{"formula": "Fr2TlInCl6", "sg": "Fm-3m", "xc": "r2SCAN+SOC", "directionally averaged hole effective mass (harmonic mean) [m₀]": 0.698}
{"formula": "La3YO4Br2I2", "sg": "I4mm", "xc": "HSE06+D3(BJ)", "remark": "doubtful", "directionally averaged hole effective mass (harmonic mean) [m₀]": 0.697}
{"formula": "BaLaCuS2Se", "sg": "Cmcm", "xc": "DFT-r2SCAN", "directionally averaged hole effective mass (harmonic mean) [m₀]": 0.793}
{"formula": "Ga5AlN6", "sg": "Cmmm", "xc": "DFT-PBEsol", "remark": "doubtful", "directionally averaged hole effective mass (harmonic mean) [m₀]": 0.641}
{"formula": "BaPb2S3", "sg": "P-3m1", "xc": "DFT-PBEsol", "remark": "doubtful", "directionally averaged hole effective mass (harmonic mean) [m₀]": 0.285}
{"formula": "Rb2Ag2ThO4", "sg": "C2/m", "xc": "DFT-r2SCAN", "directionally averaged hole effective mass (harmonic mean) [m₀]": 1.842, "ω_max(Γ) of the simulation cell [cm-1]": 623.6}
{"formula": "Na2AsPS4", "sg": "P1", "xc": "TASK", "directionally averaged hole effective mass (harmonic mean) [m₀]": 1.338}
{"formula": "BaGe2F6", "sg": "Immm", "xc": "r2SCAN+rVV10", "directionally averaged hole effective mass (harmonic mean) [m₀]": 1.817}
{"formula": "Sr2SnSiO6", "sg": "P21", "xc": "r2SCAN+rVV10", "directionally averaged hole effective mass (harmonic mean) [m₀]": 3.060}
{"formula": "HfPt2S3Se3", "sg": "Cm", "xc": "rVV10", "remark": "doubtful", "directionally averaged hole effective mass (harmonic mean) [m₀]": 0.422}
{"formula": "CaMg2As2O8", "sg": "P-3", "xc": "r2SCAN+rVV10", "remark": "doubtful", "directionally averaged hole effective mass (harmonic mean) [m₀]": 7.909}
{"formula": "Cs2K2AgAuSb2", "sg": "P-1", "xc": "r2SCAN+D3(BJ)-ATM", "directionally averaged hole effective mass (harmonic mean) [m₀]": 3.165}
{"formula": "RaPdCl6", "sg": "R-3m", "xc": "LAK", "directionally averaged hole effective mass (harmonic mean) [m₀]": 1.567}
{"formula": "AgMg2AlSe4", "sg": "I-42m", "xc": "mBJ", "directionally averaged hole effective mass (harmonic mean) [m₀]": 2.041}
{"formula": "Sb2Te2Se", "sg": "P21/m", "xc": "r2SCAN+D3(BJ)", "directionally averaged hole effective mass (harmonic mean) [m₀]": 0.252}
{"formula": "Pb2Zn2S3Te", "sg": "P3m1", "xc": "WC", "remark": "doubtful: the gap is so narrow that the bands may be inverted", "directionally averaged hole effective mass (harmonic mean) [m₀]": 0.377}